Calculations on Ba3CdCo2O6 in C2 (temperature: 500, grain: 50) with Boltzmann equation in r2SCAN+U (remark: without scattering by spins) yield a directionally averaged κL at 500 K (BTE, r2SCAN+U) of 1.16 W/m·K, a lattice thermal conductivity along the least conductive direction at 500 K (BTE, r2SCAN+U) of 0.98 W/m·K, a lattice thermal conductivity anisotropy κ_max/κ_min at 500 K (r2SCAN+U, BTE) of 1.37 and a κl,avg (grain size 50 nm, 500 K, BTE/r2SCAN+U) of 0.96 W/m·K.